DFT results

Formula & Symmetry & System & Theory & Remark & Result \\
\hline
pristine tungsten (110) substrate & - & surface W atom (bonded to 10 W, and to C of the adsorbate; level with the adsorbate-free surface's top heavy atom) beside intact adsorbed EtCOOH, coverage 0.88 per nm² & PBEsol ΔSCF on r2SCAN+rVV10 geometries & its lab check passed, but had no case like this & tungsten 4f7/2 electron binding energy below the Fermi level after calibration against a single experimental peak 31.12 eV; ΔBE(W 4f7/2) vs. the substrate peak -0.27 eV \\
gas-phase reaction Al(CH2CHCH2)(CH3)2 → Al(CH3)2 + CH2CHCH2 & - & - & ωB97M-V//PBE0-D3(BJ) & not checked against measurements & molar reaction enthalpy at 298 K 298.0 kJ mol⁻¹ \\
amorphous In2O3 & - & O atom (bonded to 4 In; 3.06 Å from the defect) at an O vacancy (charge 0; the missing O was bonded to 4 In; nearest metals In at 1.8 Å, In at 2.0 Å, In at 2.6 Å, In at 3.0 Å and In at 3.7 Å) & DFT (r2SCAN) & not checked against measurements; a learned potential made the glass; it may ionize in a larger cell; with the core hole its sign may differ & initial-state O 1s core-level shift (CLS) from the mean O binding energy in the defect-free film 0.26 eV; defect-induced initial-state shift in the O 1s binding energy of the same atom 0.06 eV \\
gaseous ScF2 & - & name: scandium difluoride & binary-encounter-Bethe (BEB) theory on Hartree-Fock orbitals with an ωB97M-V threshold & not checked against measurements; Hartree-Fock's electronic state may differ from DFT's & σ_ion (total, electron impact, 50 eV) 4.73 Å²; σ_ion (total, electron impact, 70 eV) 5.23 Å²; σ_ion (total, electron impact, 100 eV) 5.37 Å²; σ_ion (total, electron impact, 200 eV) 4.71 Å²; σ_ion (total, electron impact, 500 eV) 3.03 Å²; σ_ion (total, electron impact, 1000 eV) 1.92 Å² \\
formation of MoO₂Br and SiH₃Br from MoO₂Br₂ and SiH₃ via gas-phase abstraction & - & - & PBE0-D3(BJ)//ωB97X-D3(BJ) & the same calculation in ωB97M-V missed its lab check on transition metals' reaction enthalpies & ΔH of reaction at 298 K -28.3 kJ mol⁻¹ \\
amorphous Si₃N₄, surface groups: 4.3 NH₂/nm² + 4.3 NH/nm² & - & reaction [C2H3O2]* + Ru(PhEt)(Et-chd) → [C2H3O2]Ru(PhEt)* + Et-chd (Ru(PhEt)(Et-chd) = (1-ethyl-1,4-cyclohexadiene)(ethylbenzene)ruthenium) at a full inhibitor layer of acetic acid (bound by AcOH + NH2* → C2H3O2* + NH3; 4.3 per nm²), 1.16 nm² cell & r2SCAN+rVV10 & not checked against measurements; from a constrained structure, not a true saddle; its edge-sharing tetrahedra may be unusually reactive; one patch of a glass that a learned potential made; the products lie above the transition state; the slab has a lower form & ETS − E(separated reactants) 1.65 eV \\
amorphous In-Zn-O with In:Zn = 1:3 & - & O atom (neighbours Zn at 1.97 Å (which has 4 O), Zn at 2.00 Å (4 O), Zn at 2.05 Å (4 O), Zn at 2.16 Å (4 O); 1.97 Å from the defect) at an O vacancy (charge +2; the missing O was bonded to 2 In and 2 Zn; nearest metals Zn at 1.8 Å, Zn at 2.4 Å, In at 2.6 Å, Zn at 2.6 Å and In at 2.7 Å), 1 eV broadening, energy scale calibrated to ZnO's measured peak & r2SCAN with half a core hole & not checked against measurements; a learned potential made the glass & O K-edge absorption cross section at the 1st of 4 peaks 1.11 Mb; O K-edge XANES peak height (absolute cross section, 2nd of 4 peaks) 1.01 Mb; O K-edge XANES intensity at the top of peak 3 of 4 (as a cross section) 0.62 Mb; O K-edge absorption cross section at the 4th of 4 peaks 0.56 Mb \\
amorphous Al2SiO5 & - & over 5 cells of 112 atoms & r2SCAN+rVV10 & a learned potential made the glass & density 2.81 g/cm³ \\
otherwise hydrogen-terminated Si(110) surface & - & reaction Ge2H6(g) → Ge2H5* + H* (dissociative adsorption) at two top atoms that surface each other across a trough (bare Si and bare Si), 1.25 nm² cell & transition-state theory on r2SCAN+rVV10 & this method missed its lab check on barriers; a barrierless path may exist & log₁₀ of the rate of crossing the barrier from the gas, per free site, in s⁻¹, at p = 1 Torr and T = 400 °C 2.8; log₁₀ of the rate of crossing the barrier from the gas, per free site, in s⁻¹, at p = 1 Torr and T = 600 °C 2.5; log₁₀ of the rate of crossing the barrier from the gas, per free site, in s⁻¹, at p = 1 Torr and T = 800 °C 2.4; log₁₀ of the rate of crossing the barrier from the gas, per free site, in s⁻¹, at p = 1 Torr and T = 1000 °C 2.3; log10 k (s⁻¹) for barrier crossing from the adsorbed state, 400 °C 12.0; log10 k (s⁻¹) for barrier crossing from the adsorbed state, 600 °C 12.1 \\
Rh₃Te₂ & No. 63 & r2SCAN structure, axes a < c < b & r2SCAN + spin-orbit coupling + Boltzmann transport with a constant mean free path & not checked against measurements & orbital MR (B ⊥ I, Bλ = 100 T nm, three-axis average) 3.2 %; orbital MR (B ⊥ I, Bλ = 1000 T nm, three-axis average) 62 %; relative resistivity change from orbital motion in a longitudinal magnetic field, averaged over three axes at Bℓ = 100 T nm 1.2 %; relative resistivity change from orbital motion in a longitudinal magnetic field, averaged over three axes at Bℓ = 1000 T nm 17 % \\
isolated Zn⁰–Sn⁰ atom pair & - & lowest electronic state found, head-on collision, by centre-of-mass energy & scalar-relativistic CCSD(T) & not checked against measurements & minimum interatomic separation R_min in a collision at 1 eV 2.055 Å; minimum interatomic separation R_min in a collision at 3 eV 1.883 Å; minimum interatomic separation R_min in a collision at 10 eV 1.632 Å; minimum interatomic separation R_min in a collision at 30 eV 1.380 Å; minimum interatomic separation R_min in a collision at 100 eV 1.112 Å; minimum interatomic separation R_min in a collision at 300 eV 0.879 Å \\
abstraction reaction InF₃ + H → InF₂ + HF in the gas phase & - & - & ωB97M-V//ωB97X-D3(BJ) & this method missed its lab check on activation energies & activation enthalpy ΔH‡ at 298 K for the doublet pathway from isolated reactants -1.9 kJ mol⁻¹ \\